Calculated properties

Task: estimate the TM result for orthorhombic La2Ir2Ag [Immm] (keeping the La2Ir2Cu lattice).
Answer: DOS within ~0.2 eV of EF 0.676 states/eV per atom

Q: What does optB86b-vdW give for ZrVGe [P4/nmm]?
A: The DOS within ~0.2 eV of EF is 0.469 states/eV per atom.

Task: estimate the HSE06 result for hexagonal ZrAu3 [P63/mmc].
Answer: DOS within ~0.2 eV of EF 0.535 states/eV per atom

Q: What does r²SCAN give for tetragonal LaMn2Ga2 [I4/mmm] (remark: not the ground state)?
A: The DOS within ~0.2 eV of EF is 0.596 states/eV per atom, the spin polarization ratio near the Fermi energy is 16.22 % and the maximum local spin moment is 4.005 μ_B.

Q: What does LAK give for monoclinic Ba2CaNbO6 [C2/m] (-4.5% strain along [100], no Poisson relaxation)?
A: The DOS within ~0.2 eV of EF is 0.933 states/eV per atom.

Task: estimate the revTPSS result for trigonal SnSiC [P-3m1] (-1.5% strain applied along the [1-100] axis).
Answer: DOS within ~0.2 eV of EF 0.138 states/eV per atom

Task: estimate the PBEsol result for NiS [F-43m].
Answer: DOS within ~0.2 eV of EF 0.956 states/eV per atom, avg. Fermi velocity vF 5.316 10⁵ m/s, GH 18.91 GPa, modulus of elasticity (Hill average) 54.00 GPa, relative energy E_rel (reference: R3m structure) 70.58 meV/atom and Poisson's ratio (Voigt–Reuss–Hill average) 0.428

Task: estimate the r²SCAN+SOC result for hexagonal Zr2InN [P63/mmc] ((11-20) in-plane biaxial strain of +2%, no out-of-plane cell relaxation).
Answer: DOS within ~0.2 eV of EF 0.424 states/eV per atom